Computed values

trigonal Mg2Al2Se3S2 [P-3m1] | r2SCAN+rVV10 | per-axis rms displacement of Mg atoms from equilibrium at 0 K: 0.060 Å | per-axis rms displacement of Al atoms from equilibrium at 0 K: 0.052 Å | per-axis rms displacement of Se atoms from equilibrium at 0 K: 0.043 Å | per-axis rms displacement of S atoms from equilibrium at 0 K: 0.054 Å
strontium acetylide-II | DFT-r2SCAN | per-axis rms displacement of Sr atoms from equilibrium at 0 K: 0.045 Å | per-axis rms displacement of C atoms from equilibrium at 0 K: 0.077 Å
monoclinic iron(III) arsenate [P2_1/c] | r2SCAN+U | per-axis rms displacement of Fe atoms from equilibrium at 0 K: 0.040 Å | per-axis rms displacement of As atoms from equilibrium at 0 K: 0.035 Å | per-axis rms displacement of O atoms from equilibrium at 0 K: 0.061 Å
hexagonal Cu4(NH3)(CN2)2 [P6_3mc] | DFT-r2SCAN | per-axis rms displacement of Cu atoms from equilibrium at 0 K: 0.053 Å | per-axis rms displacement of C atoms from equilibrium at 0 K: 0.062 Å | per-axis rms displacement of N atoms from equilibrium at 0 K: 0.068 Å | per-axis rms displacement of H atoms from equilibrium at 0 K: 0.150 Å
Nb6Co7 mu phase | DFT-r2SCAN | per-axis rms displacement of Nb atoms from equilibrium at 0 K: 0.036 Å | per-axis rms displacement of Co atoms from equilibrium at 0 K: 0.039 Å
VPt3 [Pm-3m] | DFT-r2SCAN | per-axis rms displacement of V atoms from equilibrium at 0 K: 0.041 Å | per-axis rms displacement of Pt atoms from equilibrium at 0 K: 0.028 Å
trigonal ZnB2C8N8 (zinc tetracyanidoborate) [P-3m1] | r2SCAN+rVV10 | per-axis rms displacement of Zn atoms from equilibrium at 0 K: 0.051 Å | per-axis rms displacement of B atoms from equilibrium at 0 K: 0.062 Å | per-axis rms displacement of C atoms from equilibrium at 0 K: 0.071 Å | per-axis rms displacement of N atoms from equilibrium at 0 K: 0.083 Å
rhombohedral Ba6SrZr(BO3)6 [R-3] | DFT-r2SCAN | per-axis rms displacement of Ba atoms from equilibrium at 0 K: 0.038 Å | per-axis rms displacement of Sr atoms from equilibrium at 0 K: 0.041 Å | per-axis rms displacement of Zr atoms from equilibrium at 0 K: 0.034 Å | per-axis rms displacement of B atoms from equilibrium at 0 K: 0.054 Å | per-axis rms displacement of O atoms from equilibrium at 0 K: 0.062 Å
cubic Pd2Sc2O7 [Fd-3m] | DFT-r2SCAN | per-axis rms displacement of Pd atoms from equilibrium at 0 K: 0.027 Å | per-axis rms displacement of Sc atoms from equilibrium at 0 K: 0.044 Å | per-axis rms displacement of O atoms from equilibrium at 0 K: 0.051 Å
cubic Cs2LiTlCl6 [Fm-3m] | r2SCAN+rVV10 | per-axis rms displacement of Cs atoms from equilibrium at 0 K: 0.050 Å | per-axis rms displacement of Li atoms from equilibrium at 0 K: 0.115 Å | per-axis rms displacement of Tl atoms from equilibrium at 0 K: 0.036 Å | per-axis rms displacement of Cl atoms from equilibrium at 0 K: 0.066 Å
Sr7Y6SF30 [R-3] | DFT-r2SCAN | per-axis rms displacement of Sr atoms from equilibrium at 0 K: 0.043 Å | per-axis rms displacement of Y atoms from equilibrium at 0 K: 0.035 Å | per-axis rms displacement of S atoms from equilibrium at 0 K: 0.051 Å | per-axis rms displacement of F atoms from equilibrium at 0 K: 0.063 Å
monoclinic NaVSi2O6 [C2/c] | r2SCAN+U | per-axis rms displacement of Na atoms from equilibrium at 0 K: 0.064 Å | per-axis rms displacement of V atoms from equilibrium at 0 K: 0.037 Å | per-axis rms displacement of Si atoms from equilibrium at 0 K: 0.040 Å | per-axis rms displacement of O atoms from equilibrium at 0 K: 0.054 Å
tetragonal BaMg4Ge3 [P4/mmm] | DFT-r2SCAN | per-axis rms displacement of Ba atoms from equilibrium at 0 K: 0.040 Å | per-axis rms displacement of Mg atoms from equilibrium at 0 K: 0.060 Å | per-axis rms displacement of Ge atoms from equilibrium at 0 K: 0.043 Å
PrLuO3 [Pnma] | DFT-r2SCAN | per-axis rms displacement of Pr atoms from equilibrium at 0 K: 0.034 Å | per-axis rms displacement of Lu atoms from equilibrium at 0 K: 0.029 Å | per-axis rms displacement of O atoms from equilibrium at 0 K: 0.059 Å
orthorhombic SrMgO2 [Pnma] | DFT-r2SCAN | per-axis rms displacement of Sr atoms from equilibrium at 0 K: 0.039 Å | per-axis rms displacement of Mg atoms from equilibrium at 0 K: 0.049 Å | per-axis rms displacement of O atoms from equilibrium at 0 K: 0.058 Å
B27-titanium monoboride | DFT-r2SCAN | per-axis rms displacement of Ti atoms from equilibrium at 0 K: 0.037 Å | per-axis rms displacement of B atoms from equilibrium at 0 K: 0.054 Å
tetragonal Sr2Cu2ZnO2Se2 [I4/mmm] | DFT-r2SCAN | per-axis rms displacement of Sr atoms from equilibrium at 0 K: 0.041 Å | per-axis rms displacement of Cu atoms from equilibrium at 0 K: 0.060 Å | per-axis rms displacement of Zn atoms from equilibrium at 0 K: 0.045 Å | per-axis rms displacement of O atoms from equilibrium at 0 K: 0.061 Å | per-axis rms displacement of Se atoms from equilibrium at 0 K: 0.043 Å
perovskite NaOsO3 | DFT-r2SCAN | per-axis rms displacement of Na atoms from equilibrium at 0 K: 0.062 Å | per-axis rms displacement of Os atoms from equilibrium at 0 K: 0.024 Å | per-axis rms displacement of O atoms from equilibrium at 0 K: 0.055 Å
orthorhombic BaRhIn2 [Cmcm] | DFT-r2SCAN | per-axis rms displacement of Ba atoms from equilibrium at 0 K: 0.042 Å | per-axis rms displacement of Rh atoms from equilibrium at 0 K: 0.042 Å | per-axis rms displacement of In atoms from equilibrium at 0 K: 0.041 Å
orthorhombic CsB3O5 (caesium triborate) [P2_12_12_1] | DFT-r2SCAN | per-axis rms displacement of Cs atoms from equilibrium at 0 K: 0.050 Å | per-axis rms displacement of B atoms from equilibrium at 0 K: 0.055 Å | per-axis rms displacement of O atoms from equilibrium at 0 K: 0.061 Å
tetragonal AgZn2GaSe4 [I-42m] | DFT-r2SCAN | per-axis rms displacement of Ag atoms from equilibrium at 0 K: 0.052 Å | per-axis rms displacement of Zn atoms from equilibrium at 0 K: 0.050 Å | per-axis rms displacement of Ga atoms from equilibrium at 0 K: 0.044 Å | per-axis rms displacement of Se atoms from equilibrium at 0 K: 0.043 Å
tetragonal ScZrMoO6 [P4_2nm] | r2SCAN+U | per-axis rms displacement of Sc atoms from equilibrium at 0 K: 0.042 Å | per-axis rms displacement of Zr atoms from equilibrium at 0 K: 0.036 Å | per-axis rms displacement of Mo atoms from equilibrium at 0 K: 0.032 Å | per-axis rms displacement of O atoms from equilibrium at 0 K: 0.056 Å
monoclinic SrB2S4 [P2_1/c] | DFT-r2SCAN | per-axis rms displacement of Sr atoms from equilibrium at 0 K: 0.048 Å | per-axis rms displacement of B atoms from equilibrium at 0 K: 0.058 Å | per-axis rms displacement of S atoms from equilibrium at 0 K: 0.051 Å
rhombohedral Ca4IrO6 [R-3c] | DFT-r2SCAN | per-axis rms displacement of Ca atoms from equilibrium at 0 K: 0.047 Å | per-axis rms displacement of Ir atoms from equilibrium at 0 K: 0.026 Å | per-axis rms displacement of O atoms from equilibrium at 0 K: 0.058 Å